Calculated properties

Nb2CoAu (space group P4/mmm) by r2SCAN -> average Bader volume per Nb atom 14.6 Å^3, average Bader volume per Co atom 13.9 Å^3, average Bader volume per Au atom 20.2 Å^3
Ce2Li2O2SeTe (space group P4mm, No. 99) by r2SCAN shifted to the HSE06 gap -> computed optical absorption onset relative to E_g 0.15 eV, E_onset (direct absorption, α = 10/μm) 5.23 eV, linear absorption coefficient (direct transitions, 589 nm) 0.00 per μm, maximum theoretical PV efficiency for a 0.5-micrometer-thick absorber (direct absorption only) 6.5 %
As2InKMg (space group C2/m, No. 12) by r2SCAN+rVV10 -> CBM effective mass 0.16 m₀
Fe4IrNi15 (space group P4/mmm, No. 123) by r2SCAN -> V/N 11.0 Å3/atom
Bi2Ca6Si (space group P-62m, No. 189) by r2SCAN+rVV10 -> μ_Si -0.06 Bohr magnetons
Ca2PRb2Sb (space group P4mm, No. 99) by r2SCAN+rVV10 -> CBM effective mass 0.32 m₀
As2MgRa2 (space group Ibam, No. 72) by r2SCAN+rVV10 -> average QTAIM charge of Ra 1.32 e, average QTAIM charge of Mg 1.56 e, average QTAIM charge of As -2.10 e
K2O7P2Zn (space group P42/mnm, No. 136) by r2SCAN -> B_0 52 GPa